Calculated properties

PBE predicts that Nb3Au (Pm-3n) (on the lattice of Nb3Rh) has an average nearest-neighbor distance ⟨dNN⟩ of 2.658 Å and an average distance from the Au site to its 12 nearest neighbors of 2.886 Å.
PBEsol predicts that ordered In0.25Ga0.75As0.75Sb0.25 (Amm2) (+3% shear deformation between [010] and [100]) has an average nearest-neighbor distance ⟨dNN⟩ of 2.501 Å, a shortest Ga–neighbor distance in the first coordination shell of 2.461 Å and a largest Ga–ligand distance in the first coordination shell of 2.639 Å.
PBE gives RuCoNi2 (F-43m) (lattice fixed to that of FeCoNi2) an average nearest-neighbor distance ⟨dNN⟩ of 2.446 Å and an average distance from the Ru site to its 8 nearest neighbors of 2.446 Å.
PBE gives AuCuSn2 (P-3m1) (uniaxially strained by +1.5% along [1-100], zero transverse strain) an average nearest-neighbor distance ⟨dNN⟩ of 2.728 Å, a shortest Sn–neighbor distance in the first coordination shell of 2.783 Å and a largest Sn–ligand distance in the first coordination shell of 2.897 Å.
PBEsol predicts that AuBe (R-3m) (remark: doubtful) has an average nearest-neighbor distance ⟨dNN⟩ of 2.505 Å.
PBEsol predicts that AgCuSe (P4/nmm) (uniaxially strained by +1.5% along [110], zero transverse strain) has an average nearest-neighbor distance ⟨dNN⟩ of 2.620 Å, a shortest Ag–neighbor distance in the first coordination shell of 2.704 Å and a largest Ag–ligand distance in the first coordination shell of 2.933 Å.
PBEsol gives CdNi3O4 (C2/m) (+2.25% shear deformation between [100] and [001]) an average nearest-neighbor distance ⟨dNN⟩ of 2.081 Å, a shortest Ni–neighbor distance in the first coordination shell of 2.017 Å and a largest Ni–ligand distance in the first coordination shell of 2.159 Å.
r2SCAN predicts that KLaHf2O6 (I-42m) (remark: doubtful) has an average nearest-neighbor distance ⟨dNN⟩ of 2.180 Å, a c-axis lattice parameter of 8.308 Å and an average distance from the Hf site to its 6 nearest neighbors of 2.074 Å.